crystal & space group & case & functional & remark & γ_surf [J m-2] \\
\hline
ReB₃ (rhenium triboride) & P3̄m1 & (101̄0) surface plane & r2SCAN & - & 2.9 \\
ordered Ta₁.₅Nb₁.₅VIr₄Ge₄ & P4̄ & (112) surface plane & r2SCAN & may be polar & 2.1 \\
WO3 & I41md & (110) surface & r²SCAN+U & - & 1.1 \\
KLiMgSbP & P4/nmm & (102) surface plane & r²SCAN+rVV10 & - & 0.6 \\
MgMnB₄ & Cmmm & (221) surface plane & r2SCAN & - & 2.1 \\
LiBe₅NOF₁₂ & C2 & (001) surface plane & r²SCAN+D3 & - & 0.2 \\
TiRuSi & Pnma & (210) surface & r2SCAN & - & 2.3 \\
Li₂Pd₂H₃ & Cmmm & (021) surface plane & r2SCAN & - & 0.6 \\
Lu₂W₃O₁₂ (lutetium tungstate) & Pm & (201̄) surface plane & r2SCAN & - & 0.4 \\
Ga2GeAs2 & Imm2 & (100) surface & r²SCAN+rVV10 & - & 1.0 \\
WMo₂Tc₃Al & P4/mmm & (110) surface plane & r2SCAN & - & 2.9 \\
(C₂H₆)(CH₄)(HCl)₂(PCl₂F) & P1 & (11̄1) surface plane & r²SCAN+rVV10 & - & 0.1 \\
KNdTi2O6 & Fm-3m & (210) surface & r²SCAN+rVV10 & perhaps lowered by a distortion & 1.4 \\
AgGe₂Br₅ & C2/m & (001) surface plane & r²SCAN+rVV10 & - & 0.2 \\
Pr₂Si₂O₇ (praseodymium pyrosilicate) & P2₁/c & (100) surface plane & r2SCAN & - & 0.9 \\
Sc6Ni18Ge11 & Immm & (011) surface, no spin & r2SCAN & - & 1.7 \\
Mg₂AsI₆Br & P1̄ & (011) surface plane & r2SCAN & - & 0.1 \\
ScRh₂In & I4/mmm & (116) surface plane & r2SCAN & - & 1.7 \\
C15 TaCr₂ & - & (210) surface plane, NSP calculation & LDA & - & 3.8 \\
Cs2Rb4Mn2O5 & P42/mnm & (111) surface & r²SCAN+U & may be polar & 0.3 \\
Tm₃Mg₁₁ & Immm & (147) surface plane & r2SCAN & - & 0.9 \\
SnBrF & Pna2₁ & (130) surface plane & r2SCAN & - & 0.1 \\
CuPS & P31 & (2-1-11) surface & r²SCAN+rVV10 & may be polar & 0.8 \\
ScNi2B2C & P4/mmm & (100) surface, no spin & r2SCAN & perhaps lowered by a distortion & 0.7 \\